1. non-crystalline ZrO<sub>2</sub>, reaction Zr-O + H2S → Zr-SH + H-O of one molecule with one Zr-O bond, unreacted host alone, one representative scissile bond (2.13 Å), target Zr centre bound to 7 O, leaving-group O bound to 3 Zr at 123° and 127° to the scissile bond: r²SCAN+rVV10 (remark: a learned potential made the glass) Bader effective charge of the Zr being attacked 2.68 e, Bader charge on the leaving O atom -1.33 e